DFT results

* InGaZnO4 with an amorphous structure, O atom (bonded to 1 In, 1 Ga and 2 Zn at 1.90 to 2.19 Å), defect-free, melt-quenched sample 1: r²SCAN (remark: such values missed their lab check; a learned potential made the glass) C_Q (e²qQ/h) of ¹⁷O 2.37 MHz, EFG asymmetry parameter η 0.29
* Lu-doped monoclinic Hf0.5Zr0.5O2 (P21/c) with Lu on 18.8% of cation sites and charge-compensating vacancies on 4.69% of O sites, fully relaxed Hf13Zr13Lu6O61 supercell, one special quasi-random structure: HSE (remark: not checked against measurements; the monoclinic phase is strongly distorted) theoretical band-gap energy (counting any defect levels) 5.28 eV